Simulation summary

Calculations on monoclinic ordered Mg0.5Hg0.5S (space group Cm) with PBEsol+D3(BJ) yield a hole mass (harmonic mean over directions) of 0.392 m_e. With DFT-r2SCAN, we obtain for orthorhombic HgZn2Sn2Te5 (space group Imm2) a density of 7.188 g/cm³, a mean distance to the nearest neighbour of 2.935 Å, a lattice constant a of 4.237 Å, a lattice constant b of 6.123 Å, a lattice constant c of 21.49 Å and a mean distance from the Zn site to its 6 nearest neighbours of 2.941 Å. Calculations on monoclinic PdPtS4 (space group P2/m) with r²SCAN+D3(BJ) yield a density of states within about 0.4 eV of the Fermi level of 0.161 states/eV per atom, a highest zone-centre vibration of the computed cell of 353.5 cm⁻¹ and an energy of mixing from PdS2 and PtS2 in the P-3m1 structure of 1.842 meV/atom. Calculations on tetragonal CuPS3 (space group P42/mnm) with DFT-PBEsol yield a volume of 20.4 Å³ per atom. Calculations on monoclinic Mg2ZrTaN4 (space group P2/m) with DFT-PBEsol yield a bulk modulus of 208 GPa. With MS0, we obtain for tetragonal HfTiN2S (space group I4mm) (+1% biaxial strain in the (001) plane, other dimensions held) an energy relative to the unstrained cell of 2.895 meV/atom and a mean in-plane stress, positive in tension of 2.976 GPa. Calculations on rhombohedral ScAlO3 (space group R32) with PET-OMAD-S (machine-learned potential) yield a bulk modulus of 206 GPa. When ScAlO3 (GdFeO3-type perovskite, Pnma) is measured, the bulk modulus is 218 GPa (isothermal, from high-pressure compression). With DFT-PBEsol, we obtain for InAl2P2Sb (space group I-4m2) (at 2 GPa) a lowest optical phonon at the zone centre (negative if imaginary) of 63.70 cm⁻¹, a mean lattice thermal conductivity at 300 K of 24.11 W/(m K), a lattice thermal conductivity across the c axis at 300 K of 27.08 W/(m K) and a mean lattice thermal conductivity at 300 K with a single isotope of each element of 24.33 W/(m K). With PET-OMAD-S (machine-learned potential), we obtain for OsB (space group P-6m2) an elastic constant C44 of 190.5 GPa, a Poisson's ratio (Hill average) of 0.272, a longitudinal speed of sound in a polycrystal of 6.047 km/s, a transverse speed of sound in a polycrystal of 3.386 km/s and an elastic Debye temperature of 517.3 K. Calculations on tetragonal HfAgZnIn (space group P4mm) with DFT-r2SCAN yield a density of states within about 0.2 eV of the Fermi level of 0.415 states/eV per atom and a mean Fermi velocity of 5.947 10⁵ m/s. Calculations on rhombohedral ordered Ba2NBr0.5I0.5 (space group R-3m) with DFT-HSE06 yield a volume of 30.5 Å³ per atom. Calculations on ZrPt2S2Te4 (space group P3m1) (+1.5% biaxial strain in the (0001) plane) with r²SCAN+rVV10 yield a volume of 24.5 Å³ per atom. Calculations on orthorhombic Be3ZnSe4 (space group Amm2) with DFT-r2SCAN yield a formation energy of -0.89 eV per atom. Calculations on tetragonal Ga2AlBN4 (space group P-42m) with PET-OMat-S (machine-learned potential) yield a formation energy of -0.73 eV per atom. Calculations on monoclinic Ag2Sb (space group C2/c) with SevenNet-l3i5 (machine-learned potential) (remark: doubtful: it relaxed to a cell whose proportions differ from the given one's by over 8%; without LO-TO splitting) yield a highest zone-center phonon of 107 cm⁻¹. Calculations on tetragonal LaZnAl2Si (space group I4mm) with DFT-PBEsol yield a density of states within about 0.2 eV of the Fermi level of 0.493 states/eV per atom, a shear modulus (Hill average) of 43.23 GPa, a Young's modulus (Hill average) of 111.2 GPa, an elastic constant C11 of 123.0 GPa, an elastic constant C12 of 64.66 GPa and an elastic constant C13 of 69.81 GPa.